Randomly distributed Ta_Ir substitutional defects in Ir in Fm-3m (defect-to-lattice-site ratio 2.9:100) was studied in DFT (PBEsol), where its shortest distance from Ta to the nearest Ta equals 2.88 Å, its shortest distance from Ta to the nearest Ir equals 2.63 Å and its shortest distance from Ir to the nearest Ir equals 2.65 Å.